DFT results

formula	symmetry	theory	density-of-states mass of the electrons [mₑ]	electron mass in the lightest direction [mₑ]	electron mass in the heaviest direction [mₑ]	electrons' distance to the next band at their edge [eV]	density-of-states mass of the holes [mₑ]	hole mass in the lightest direction [mₑ]
TeSe2	C2, monoclinic	DFT (r2SCAN)	0.38	0.14	0.38	1.63	3.08	0.22
GaY2SbO7	Imma, orthorhombic	DFT (r2SCAN)	0.39	0.38	0.42	1.43	2.09	0.85